Simulation summary

Formula & Symmetry & Functional & Result \\
\hline
ordered InP0.5As0.5 & I-42d & rSCAN & harmonic mean of the directional hole effective masses 0.095 m0 \\
Mg2BeTe3 & Cc & WC & harmonic mean of the directional hole effective masses 0.391 m0 \\
YLuGe2O7 & C2 & GGA-PBEsol & harmonic mean of the directional hole effective masses 2.193 m0; shear modulus (VRH average) 46.70 GPa; aggregate Young's modulus Y (VRH) 125.1 GPa; ν_VRH 0.340; speed of sound (longitudinal, polycrystalline) 5.790 km/s; isotropic aggregate VS 2.854 km/s \\
Y5InN6 & P2/m & r²SCAN & harmonic mean of the directional hole effective masses 0.459 m0; maximum zone-centre phonon frequency ω_max of the modelled cell 580.5 1/cm \\